First-principles data

[DFT (PBEsol)] Ta₃SnSi (Cmmm) (remark: doubtful): N(E) within ~0.2 eV of EF = 0.575 states/eV per atom
[r2SCAN meta-GGA] Ti4Mn3Pd (P4/mmm) (remark: doubtful): ΔHf = -0.25 eV/atom
[DFT (PBEsol)] YPtSiGe (C2/m): volume = 18.5 Å3/atom
[HSE06 hybrid DFT] SnTaO3 (C2) (remark: doubtful: the gap is so narrow that the bands may be crossed or inverted): calculated VBM–CBM gap = 0.13 eV
[r2SCAN meta-GGA] La₃YAu₄Si₄ (C2/m): avg. NN distance at the Si site (3 neighbors) = 2.506 angstrom
[DFT-LDA] F (Fmmm), at 2 GPa: volume = 10.0 Å3/atom
[PBEsol+DMFT] ZrRuCoGe (P4/nmm): largest local d moment surviving at long times in the paramagnet = 0.335 Bohr magnetons, largest instantaneous d-electron local moment = 1.452 Bohr magnetons, effective mass enhancement = 1.494
[GW (G0W0 from r2SCAN)] NiTa2Cl12 (P-1), -2.4% uniaxial strain along [100]: calculated VBM–CBM gap = 4.10 eV
[r2SCAN meta-GGA] PtPdZnGa (P4mm), on the lattice of PtPdAgGa: average nearest-neighbour interatomic distance = 2.718 angstrom, avg. NN distance at the Zn site (12 neighbors) = 2.821 angstrom
[PET-OMAD-S+D3(BJ) (machine-learned potential)] Al₅GaN₅As (P1): volume = 12.0 Å3/atom
[DFT (PBEsol)] NiPd₄Se (C2/m): N(E) within ~0.2 eV of EF = 0.890 states/eV per atom
[r2SCAN meta-GGA] TaPtCu₂ (Pmmn): N(E) within ~0.2 eV of EF = 0.409 states/eV per atom